Computed values

a free-standing (010) film of 5 cation layers cut from monoclinic (P21/c) Hf0.5Zr0.5O2 (Hf and Zr in alternate planes, bare) was studied in r2SCAN+rVV10 (remark: not checked against measurements; it may have no barrier to the lower form; only metastable), where its surface stress along the cell's 5.11 Å edge (positive if tensile) equals 1.21 N/m, its surface stress perpendicular to the cell's 5.11 Å edge (positive if tensile) equals 2.80 N/m and its magnitude of the shear surface stress along the cell's 5.11 Å edge equals 0.27 N/m.